First-principles data

α-cristobalite SiO2(101) with 4.9 NH2 per nm², etch step (*O)3Si(NH2) + HF(g) + H2O(g) → (*O)2SiF(NH2) + *OH + H2O(g) (HF breaking the Si-O back bond, with H2O as the proton's relay), 1.63 nm² cell by HSE06-D3(BJ)//r2SCAN+rVV10 (remark: not checked against measurements; a better way to the gas may need less; the surface is metastable, as it has a lower form) → desorption energy of the gaseous product 0.63 eV